Simulation summary

fresnoite (Ba2TiSi2O8) by PBEsol → magnetization M 0.00 μB/atom
CsMn(CN)3 (Fm-3m) by r²SCAN → magnetization M 0.12 μB/atom
chalcopyrite LiGaSe2 by r²SCAN → magnetization M 0.00 μB/atom
CdZn2O3 (Cc) by r2SCAN+rVV10 → magnetization M 0.00 μB/atom
In7GaSb8 (F-43m) by r2SCAN+rVV10 → magnetization M 0.00 μB/atom
Ba3SrRe2O9 (P-3m1) by r²SCAN → magnetization M 0.00 μB/atom
Ag2CuSbSe4 (I-42m) by r2SCAN+rVV10 → magnetization M 0.00 μB/atom
Au2As2P (C2/m) by r²SCAN → magnetization M 0.00 μB/atom